{"formula": "scandium replacing aluminum paired with oxygen replacing nitrogen at the 180-degree domain wall on (21-30) in wurtzite AlN", "case": "an IDB* broken by a kink at every 2.5 cells, which steps forward by shifting these kinks along, carrying one defect of charge +1 on every 82 Å² of wall, placed at (0.333, 0.667, 0) and (0.667, 0.333, 0) in the cell of the non-polar parent", "xc": "r²SCAN+rVV10", "remark": "not checked against measurements", "domain-wall motion barrier without the defect, for the same wall area [eV]": 1.025}
{"formula": "substitutional Al_Hf defect at the (110) 180° domain wall of Pca2_1 Hf0.5Zr0.5O2", "case": "with the tetragonal pattern reversed and the polar layers in register, cations ordered in planes that alternate along c, charge -1, defect at (0.5, 0.5, 0) of the non-polar parent's cell, one defect per 74 Å² of wall, wall moving with oxygen crossing the cation plane", "xc": "LDA on r²SCAN+rVV10 geometries", "remark": "not checked against measurements; depends on the cell's width", "domain-wall motion barrier without the defect, for the same wall area [eV]": 0.257}